Calculated properties

crystal & space group & theory & d_min(Al–first shell) [Å] & longest Al bond length in the first coordination shell [Å] \\
\hline
ordered Ga0.125Al0.875As & #12 & PBEsol & 2.611 & 2.996 \\
Sc5InAlN7 & Cm & r²SCAN & 2.154 & 2.177 \\